r2SCAN run on Mo1 S4 Sn1 (I41md) finished: density = 4.397 g/cm³, mean nearest-neighbour (NN) spacing = 2.380 Å, lattice parameter a = 8.281 Å, lattice constant c = 7.555 Å, ⟨dNN⟩ (S site, 3-fold coordination) = 2.497 Å
LDA run on hexagonal sodium carbonate, (0001)-plane biaxial strain: -0.5% finished: E_strained − E_unstrained = 0.272 meV/atom, mean in-plane normal stress in the tension-positive convention = -0.766 GPa